Calculated properties

Within r2SCAN, monoclinic Sn2NbS4Se2 (#8) is found to have a density of states N(E) averaged over approximately EF ± 0.2 eV of 0.219 states/eV per atom.